With DD-PBE0 on HSE06 geometries, we obtain for the complex formed by a H interstitial and a substitutional vanadium impurity at the Si site in 4H-silicon carbide (4H polytype, charge 0, spin 1, on the quasi-cubic site of Si, about Cs symmetry, nucleus: Si with 4 C at 1.84 to 1.89 Å, 3.12 Å from the atom with the most spin, mean of 2 alike) (remark: the isotropic part lacks core polarization) an isotropic ²⁹Si hyperfine coupling a of -6.25 MHz and an axial ²⁹Si hyperfine coupling b (A∥ = a + 2b) of -0.61 MHz.